Calculations on CaZn2PI3 (Pm) with DFT-PBEsol yield a hole effective mass (harmonic mean over directions) of 0.747 m_e, a G_Hill of 5.86 GPa, a VRH-averaged elastic modulus E of 15.17 GPa, a VRH Poisson's ratio of 0.295 and a polycrystalline longitudinal sound velocity of 2.167 km/s.

Calculations on Ge2SO3 (Cm) with DFT-HSE06 yield a hole effective mass (harmonic mean over directions) of 0.477 m_e.